| compound | symmetry | case | functional | remark | result |
|---|---|---|---|---|---|
| aluminium nitride (AlN) | - | silicon atom occupying a nitrogen lattice site (Si_{N}), defect charge +1, spin moment 2 μB, concentration 1·10²⁰ cm⁻³, neglecting scattering by free electrons and holes | r2SCAN + T-matrix and Boltzmann transport | this method missed its lab check on dopants that give free carriers; leaves out scattering by the defect's spin or reorientation | average mass-only phonon-defect scattering rate at 2 THz 0.031 ns⁻¹; average mass-only phonon-defect scattering rate at 3 THz 0.17 ns⁻¹; average mass-only phonon-defect scattering rate at 4 THz 0.58 ns⁻¹; average mass-only phonon-defect scattering rate at 6 THz 4.3 ns⁻¹; average mass-only phonon-defect scattering rate at 8 THz 15 ns⁻¹; average mass-only phonon-defect scattering rate at 12 THz 8.7 ns⁻¹ |
| rutile tin(IV) oxide | P42/mnm, no. 136 | arsenic atom occupying an oxygen lattice site (As_{O}), 1×10²⁰ cm⁻³ defects in the +3 charge state, As displaced on relaxation into an interstitial–vacancy-like pair, without phonon–carrier scattering | r2SCAN + T-matrix and Boltzmann transport | this method missed its lab check on dopants that give free carriers | average mass-only phonon-defect scattering rate at 1.5 THz 0.22 ns⁻¹; average mass-only phonon-defect scattering rate at 2 THz 0.83 ns⁻¹; average mass-only phonon-defect scattering rate at 3 THz 19 ns⁻¹; average mass-only phonon-defect scattering rate at 4 THz 15 ns⁻¹; average mass-only phonon-defect scattering rate at 6 THz 24 ns⁻¹; average mass-only phonon-defect scattering rate at 8 THz 27 ns⁻¹ |
| 4H-carborundum | - | tungsten atom occupying a silicon lattice site (W_{Si}), 4H, Si(k) site, charge state +1, 1 unpaired electron, free-carrier scattering neglected, defect concentration 1×10²⁰ cm⁻³ | PBEsol (partly with r2SCAN force constants) + T-matrix and Boltzmann transport | the same calculation in r2SCAN missed its lab check on dopants that give free carriers; leaves out scattering by the defect's spin or reorientation; rough, as its electronic state depends on the k-points; the force constants are rough; sensitive to a small gap between the defect's levels | average mass-only phonon-defect scattering rate at 2 THz 4.2 ns⁻¹; average mass-only phonon-defect scattering rate at 3 THz 56 ns⁻¹; average mass-only phonon-defect scattering rate at 4 THz 710 ns⁻¹; average mass-only phonon-defect scattering rate at 6 THz 110 ns⁻¹; average mass-only phonon-defect scattering rate at 8 THz 59 ns⁻¹; average mass-only phonon-defect scattering rate at 12 THz 68 ns⁻¹ |
| gallium monoarsenide (GaAs) | - | niobium atom occupying a gallium lattice site (Nb_{Ga}), q = +1, S = 1/2, n_def = 1 × 10²⁰ cm⁻³, no scattering by free electrons or holes | r2SCAN + T-matrix and Boltzmann transport | this method missed its lab check on dopants that give free carriers; leaves out scattering by the defect's spin or reorientation; sensitive to a small gap between the defect's levels | average mass-only phonon-defect scattering rate at 0.5 THz 0.0012 ns⁻¹; average mass-only phonon-defect scattering rate at 1 THz 0.026 ns⁻¹; average mass-only phonon-defect scattering rate at 1.5 THz 0.24 ns⁻¹; average mass-only phonon-defect scattering rate at 2 THz 2.3 ns⁻¹; average mass-only phonon-defect scattering rate at 3 THz 3.4 ns⁻¹; average mass-only phonon-defect scattering rate at 4 THz 0.63 ns⁻¹ |
| magnesium monoxide (MgO) | - | titanium atom occupying a magnesium lattice site (Ti_{Mg}), q = +1, S = 1/2, n_def = 1 × 10²⁰ cm⁻³, no scattering by free electrons or holes | r2SCAN + T-matrix and Boltzmann transport | this method missed its lab check on dopants that give free carriers; leaves out scattering by the defect's spin or reorientation | average mass-only phonon-defect scattering rate at 2 THz 0.095 ns⁻¹; average mass-only phonon-defect scattering rate at 3 THz 0.61 ns⁻¹; average mass-only phonon-defect scattering rate at 4 THz 2.8 ns⁻¹; average mass-only phonon-defect scattering rate at 6 THz 52 ns⁻¹; average mass-only phonon-defect scattering rate at 8 THz 49 ns⁻¹; average mass-only phonon-defect scattering rate at 12 THz 15 ns⁻¹ |
| bixbyite diindium trioxide | Ia-3, no. 206 | arsenic atom occupying an oxygen lattice site (As_{O}), 1×10²⁰ cm⁻³ defects in the +3 charge state, As displaced on relaxation into an interstitial–vacancy-like pair, without phonon–carrier scattering | HSE06 (partly with r2SCAN force constants) + T-matrix and Boltzmann transport | the same calculation in r2SCAN missed its lab check on dopants that give free carriers | average mass-only phonon-defect scattering rate at 0.5 THz 0.0039 ns⁻¹; average mass-only phonon-defect scattering rate at 1 THz 0.063 ns⁻¹; average mass-only phonon-defect scattering rate at 1.5 THz 0.34 ns⁻¹; average mass-only phonon-defect scattering rate at 2 THz 1.2 ns⁻¹; average mass-only phonon-defect scattering rate at 3 THz 5.1 ns⁻¹; average mass-only phonon-defect scattering rate at 4 THz 7.8 ns⁻¹ |
| indium mononitride (InN) | - | molybdenum atom occupying an indium lattice site (Mo_{In}), charge +3, defect conc. 1E20 cm-3, w/o free-carrier scattering | r2SCAN + T-matrix and Boltzmann transport | this method missed its lab check on dopants that give free carriers; the change in the bonds probably reaches beyond the atoms calculated | average mass-only phonon-defect scattering rate at 0.5 THz 0.00055 ns⁻¹; average mass-only phonon-defect scattering rate at 1 THz 0.0089 ns⁻¹; average mass-only phonon-defect scattering rate at 1.5 THz 0.048 ns⁻¹; average mass-only phonon-defect scattering rate at 2 THz 0.18 ns⁻¹; average mass-only phonon-defect scattering rate at 3 THz 2.1 ns⁻¹; average mass-only phonon-defect scattering rate at 4 THz 3.6 ns⁻¹ |
| ZnInGaO4 | R3m | As on Ga's site, ordered model, charge +2, no free-carrier scattering, 1e20 defects/cm³ | HSE06 (partly with r2SCAN force constants) + T-matrix and Boltzmann transport | the same calculation in r2SCAN missed its lab check on dopants that give free carriers; the real, disordered material conducts heat much less well | average mass-only phonon-defect scattering rate at 1.5 THz 0.0029 ns⁻¹ |
| wurtzite ZnO | P63mc | Ba on Zn's site, neutral, 1e20 defects/cm³ | PBEsol (partly with r2SCAN force constants) + T-matrix and Boltzmann transport | the same calculation in r2SCAN missed its lab check | average mass-only phonon-defect scattering rate at 1.5 THz 2.1 ns⁻¹; average mass-only phonon-defect scattering rate at 2 THz 14 ns⁻¹; average mass-only phonon-defect scattering rate at 3 THz 24 ns⁻¹; average mass-only phonon-defect scattering rate at 4 THz 18 ns⁻¹ |
| monoclinic hafnium(IV) oxide | - | copper atom occupying a hafnium lattice site (Cu_{Hf}), 1E20 defects/cm3, defect charge -2 e, 1 unpaired e⁻, Cu relaxed away from the ideal site, free-carrier scattering not included | HSE06 (partly with r2SCAN force constants) + T-matrix and Boltzmann transport | the same calculation in r2SCAN missed its lab check on dopants that give free carriers; leaves out scattering by the defect's spin or reorientation; the host's anharmonic force constants fit less well than usual | average mass-only phonon-defect scattering rate at 1.5 THz 0.44 ns⁻¹; average mass-only phonon-defect scattering rate at 2 THz 1.4 ns⁻¹; average mass-only phonon-defect scattering rate at 3 THz 9.0 ns⁻¹; average mass-only phonon-defect scattering rate at 4 THz 32 ns⁻¹; average mass-only phonon-defect scattering rate at 6 THz 45 ns⁻¹; average mass-only phonon-defect scattering rate at 8 THz 36 ns⁻¹ |
| β-trisilicon tetranitride | P63/m, no. 176 | sulfur atom occupying a nitrogen lattice site (S_{N}), 1 × 10²⁰ cm⁻³ defects of charge -1 at the N(2c) site on the C3 axis, excluding scattering by free carriers | HSE06 (partly with r2SCAN force constants) + T-matrix and Boltzmann transport | the same calculation in r2SCAN missed its lab check on dopants that give free carriers; this method makes the pure crystal's conductivity far too high | average mass-only phonon-defect scattering rate at 2 THz 0.055 ns⁻¹; average mass-only phonon-defect scattering rate at 3 THz 0.40 ns⁻¹; average mass-only phonon-defect scattering rate at 4 THz 0.91 ns⁻¹; average mass-only phonon-defect scattering rate at 6 THz 11 ns⁻¹; average mass-only phonon-defect scattering rate at 8 THz 44 ns⁻¹; average mass-only phonon-defect scattering rate at 12 THz 26 ns⁻¹ |